Simulation summary

Formula & System & Method & Remark & Energy of the transition state less that on the clean surface, both relative to the gas [eV] \\
\hline
elementary step SiH(CH$_{3}$)$_{3}$* → Si(CH$_{3}$)$_{3}$* + H* on (CH$_{3}$)$_{3}$CN-covered Mo(110) with 2.9 preadsorbed (CH$_{3}$)$_{3}$CN per nm² & 1.75 nm² surface supercell & RPBE//rev-vdW-DF2 & the clean surface's value is doubtful; the saddle is mainly another motion than the bond's breaking; the clean surface's cell may differ in width & 1.52 \\
the reaction Ir(EtCp)(cod)* → Ir(cod)* + (EtCp)* on Ir(111) precovered with 3.7 CO per nm² & 1.61 nm² cell, cod: 1,5-cyclooctadiene & RPBE//rev-vdW-DF2 & the barrier may be too high, as the path starts above the reactants' lowest state; DFT didn't follow the whole path; it binds differently on the clean surface; the clean surface's value is doubtful & 0.83 \\
reaction RuCp2* → Ru(cyclo[CCHCHCHCH])(Cp)* + H* on Ru(10-15) precovered with 1.8 (Cp) per nm² & 1.69 nm² surface supercell & r2SCAN+rVV10//rev-vdW-DF2 & the same calculation in rev-vdW-DF2 missed its lab check on clean surfaces' barriers; it binds differently on the clean surface & 1.15 \\
reaction Rh(CH2CHCHCH2)(Cp)* → Rh(CH2CHCHCH)(Cp)* + H* on Rh(111) precovered with 10.2 O per nm² & 1.57 nm² surface supercell & optB88-vdW//rev-vdW-DF2 & the same calculation in rev-vdW-DF2 missed its lab check on clean surfaces' barriers; it binds differently on the clean surface & 1.83 \\